First-principles data

## a-InGaZnO<sub>4</sub> cooled at a rate of 3 × 10¹² K/s, O vacancy (charge +1; the missing O was bonded to 1 In, 1 Ga and 1 Zn; nearest metals In at 1.8 Å, Ga at 2.2 Å, Zn at 2.2 Å, Zn at 2.8 Å and Ga at 3.0 Å)
LAK on r2SCAN geometries results
remark: not checked against measurements; a learned potential made the glass; it may ionize in a larger cell; this form is never the stable one in HSE06
standard deviation of the whole ESR pattern from In, Ga and H hyperfine splittings: 307.5 mT
standard deviation of the whole ESR pattern from In, Ga and H hyperfine splittings (without the nucleus that adds most): 19.3 mT
participation ratio of the spin (as a share of a cell of about 170 atoms): 0.063

## amorphous Ga<sub>2</sub>O<sub>3</sub>, O vacancy (charge +1; the missing O was bonded to 3 Ga; nearest metals Ga at 1.7 Å, Ga at 2.0 Å, Ga at 2.3 Å, Ga at 3.3 Å and Ga at 3.3 Å)
DFT-r2SCAN results
remark: not checked against measurements; a learned potential made the glass; this form is never the stable one in HSE06
standard deviation of the whole ESR pattern from In, Ga and H hyperfine splittings: 68.7 mT
standard deviation of the whole ESR pattern from In, Ga and H hyperfine splittings (without the nucleus that adds most): 26.9 mT
participation ratio of the spin (as a share of a cell of about 180 atoms): 0.042